DFT results

According to HSE06, lead zirconate titanate 50/50 (Pb2ZrTiO6) [Pmm2] (+2.4% biaxial strain in the (010) plane) (remark: doubtful: the step to a band edge, which was taken from another method's bands, may not hold here) has a theoretical bandgap of 3.71 eV. According to PET-MAD-S 1.6 (machine-learned potential), Cd2SSe [P3m1] has a ΔH_f of -0.79 eV/atom. At the SCAN level, TiBaCO [P3m1] (remark: doubtful) shows a conduction-band effective mass of 1.53 m₀. At the HSE06@PBE level, wurtzite zinc(II) sulfide [P6_3mc] (+1% biaxial strain in the (0001) plane) shows a theoretical smallest valence-to-conduction band gap at the same k-point of 3.173 eV. Measurements on unstrained ZnS (2H, P63mc) find a band gap of 3.91 eV (2 K, gap at Gamma). At the PET-MAD-S 1.6+D3(BJ) (machine-learned potential) level, MoW3S8 [Imm2] (-4.5% uniaxial strain along [100]) shows a strain-induced change in total energy of 29.42 meV/atom and a uniaxial tensile stress (negative in compression) of -11.89 GPa. According to PBE, Al2CoTi [R3m] has a D(E) averaged from about 0.2 eV below to about 0.2 eV above E_F of 1.025 states/eV per atom, an average electron speed at the Fermi level of 2.130 10⁵ m/s, a ħω_p (directional average) of 3.578 eV, a bare in-plane plasma frequency ω_p,ab of 3.774 eV, a ρ_0λ averaged over transport directions of 11.23 10⁻¹⁶ Ω m² and a ρλ perpendicular to the c-axis of 11.35 10⁻¹⁶ Ω m². At the PBE level, AlGaIn2O6 [P-6m2] (at 6 GPa) shows a lowest q = 0 optical phonon frequency ν_opt (minus sign if imaginary) of 87.82 1/cm. At the PBE+D4 level, rock-salt lanthanum monoarsenide shows a bulk elastic modulus of 70 GPa. In the lab, LaAs (Fm-3m) shows a bulk modulus of 92 GPa.